| compound | symmetry | case | method | remark | result |
|---|---|---|---|---|---|
| Pb4O7 | No. 227 | - | r²SCAN | - | density 9.68 g/cm3; energy relative to the most stable decomposition products 88 meV/atom; cohesive energy of the solid 3.74 eV atom⁻¹; DOS(EF) 0.18 per eV per atom |
| Pb2AgLi3Te4 | No. 156 | - | Meep, on r2SCAN+rVV10 with the gap of HSE06 | - | wire-grid extinction ratio (ER) at λ = 365 nm 64.3 dB; pass-axis transmittance of the wire grid at 365 nm 57 % |
| Nb3Hg4Sr2O10 (010) surface | No. 65 | - | r2SCAN+rVV10 | - | surface energy σ 0.33 J m-2 |
| Mo4N2H (01-15) surface | No. 160 | - | GGA-PBEsol | - | surface energy σ 2.79 J m-2 |
| Y4InAlSi4 | P4/m | (100) surface | r²SCAN | - | work function Φ 3.91 eV |
| Mg3Cs4Br2Cl8 | No. 64 | - | r²SCAN | - | magnetic moment per atom 0.00 Bohr magnetons per atom |
| Al4CoCaAs2 | No. 166 | spin-orbit: if heavy | r²SCAN | - | lowest principal value of ρe-ph at room temperature from r2SCAN with any correction for spin-orbit interaction 17.47 micro-ohm cm; resistivity along the most resistive direction divided by that along the least resistive (r²SCAN, any spin-orbit correction included) 45.86; Ziman resistivity ρe-ph at T = 77 K (r²SCAN plus SOC correction, if any) 2.03 micro-ohm cm; phonon-limited TCR at room temperature (r2SCAN, including any SOC correction) 0.422 % per K; Drude momentum relaxation time of electrons at room temperature in r2SCAN, with any spin-orbit coupling correction included 25.1 fs; unscreened plasma frequency (r2SCAN, spin-orbit corrected where applicable) 2.74 eV |
| Hg3Sr3Sb4 | No. 220 | temperature: 300 | GGA-PBEsol | - | PBEsol phonon thermal conductivity in the c direction at room temperature from the Boltzmann transport equation 0.69 W/m·K |
| RaTlO3 | No. 221 | - | r2SCAN, Reuss's bound at 300 K | - | BR (300 K, r2SCAN) 93.2 GPa |
| 1T-Ta2CS2 | - | - | r2SCAN, for the best-conducting or the mean polarisation | - | lowest plasmon energy for the most conductive or the average polarisation 1.94 eV |
| ZrCuSiAs-type LaMnAsO | P4/nmm | temperature: 300 | Boltzmann equation in r2SCAN | without scattering by spins | average lattice thermal conductivity at room temperature from the Boltzmann transport equation with r2SCAN 10.67 W/m·K; smallest principal value of the lattice thermal conductivity tensor at room temperature calculated with the r²SCAN functional 4.92 W/m·K; lattice thermal conductivity anisotropy κ_max/κ_min at room temperature (r2SCAN) 2.8 |
| GaAlF6 | R-3 | - | HSE | - | computed direct band gap 8.93 eV |
| CH2O2F2·HF | No. 2 | - | r2SCAN0 | - | formation energy -1.52 eV atom⁻¹ |
| Be8BC3 | No. 221 | - | r²SCAN | - | V/N 7.0 Å³/atom |
| Mg2C3 (011) surface | No. 58 | - | r²SCAN | - | E_vac − E_VBM 3.66 eV |
| AlScSe3 | No. 160 | temperature: 300 | Boltzmann equation in r2SCAN+rVV10 | - | average κ_lat (r2SCAN+vdW, 300 K) 12.2 W/m·K; 300 K lattice thermal conductivity (LTC) in the lowest-κ direction from r2SCAN Boltzmann transport calculations 2.38 W/m·K; ratio of largest to smallest principal lattice thermal conductivity at room temperature from the phonon Boltzmann equation at the r²SCAN level 7.19; r2SCAN BTE mode-averaged phonon linewidth normalized by frequency at room temperature 0.80 %; relative coherence contribution to the lattice thermal conductivity at room temperature (BTE, r2SCAN) 0.00 % |
| ordered Rb0.75Li0.25Br | No. 12 | - | r2SCAN+rVV10 | - | density 3.43 g/cm3; energy relative to the most stable decomposition products 15 meV/atom; cohesive energy of the solid 3.17 eV atom⁻¹ |
| RuSnYO6 | No. 33 | - | HSE | - | computed Eg 2.24 eV |
| CdCu2SiS4 | No. 31 | - | HSE | - | highest Γ-point phonon frequency without LO–TO splitting (HSE06) 531 1/cm; band strength A of the most intense infrared absorption with the HSE06 hybrid functional 546 km/mol per formula unit; summed intensity of all IR-active modes per unit volume with the HSE06 hybrid functional 14.22 km/mol per Å³; HSE06 IR intensity ratio I_max/ΣI 25 %; position of the strongest IR peak (HSE06) 499 1/cm |
| SnIn3ZnP5 | No. 21 | temperature: 300 | Boltzmann equation in PET-MAD, on a structure that the potential relaxed and DFT didn't | - | mean lattice thermal conductivity κL at room temperature (BTE, machine learning potential) 33.30 W/m·K; lattice thermal conductivity along the most conductive direction at room temperature from the Boltzmann transport equation with a machine-learned potential 36.13 W/m·K; phonon thermal conductivity κph in the direction where it is lowest, from the Boltzmann equation with an ML potential at room temperature 28.62 W/m·K; ratio of largest to smallest principal lattice thermal conductivity at room temperature from the phonon Boltzmann equation with a machine-learnt potential 1.26; κL,avg (300 K, isotopically pure, BTE, MLIP) 35.68 W/m·K; MLIP-BTE average phonon linewidth normalized by frequency at room temperature 0.35 % |
| AgCl | No. 129 | - | r2SCAN+rVV10 | - | magnetic moment per atom 0.00 Bohr magnetons per atom |
| ZnHgMgP2 | No. 142 | - | r²SCAN | - | formation energy -0.28 eV atom⁻¹ |
| ZnAl4ON4 | P63mc | - | r²SCAN | - | density 3.84 g/cm3; energy relative to the most stable decomposition products 3 meV/atom; cohesive energy of the solid 5.44 eV atom⁻¹ |
| Sr3WO6 | P21/c | temperature: 300 | r2SCAN+U | - | largest principal value of the r2SCAN+U BTE lattice thermal conductivity tensor at room temperature 1.57 W/m·K; κl,avg (300 K, isotopically pure, BTE, r²SCAN+U) 1.45 W/m·K; r2SCAN+U BTE 4ph share of heat-carrying phonon scattering at room temperature 8.8 %; phonon mean free path at 50% cumulative lattice thermal conductivity at room temperature (BTE, r2SCAN+U) 15.8 nm; κL along a at room temperature (BTE, r2SCAN+U) 1.36 W/m·K; b-axis lattice thermal conductivity κl at room temperature from Boltzmann transport theory at the r²SCAN+U level 1.48 W/m·K |